Q: What does LDA give for W4S3Se2Te3 (Pm, monoclinic) (+3% (001) biaxial strain)?
A: The calculated band gap is 0.00 eV.

Task: estimate the optB88-vdW result for HfSn2S3Se3 (Cm, monoclinic).
Answer: effective mass of electrons 0.75 m₀